First-principles data

[PBEsol] Al₆NiPtTi₄ (Imm2), +0.5% (001) biaxial strain: V/N = 15.0 Å³ per atom
[LDA] IrMnZrGe (F4̄3m): V/N = 14.2 Å³ per atom
[HSE06] Cu3Bi3Te5Se (Cm) (remark: doubtful: the cells may differ in a second way, such as a distortion that only some of them made, so their differences needn't come from the stated change): theoretical smallest direct gap = 0.819 eV
[rev-vdW-DF2] Sn₄PtS₈Se₂ (P3m1): enthalpy of formation = -0.47 eV per atom